Crystal & Symmetry & Method & Volume [Å³ per atom] \\
\hline
TiCuSiP & No. 129 & MACE-MPA-0 (machine-learned potential) & 13.6 \\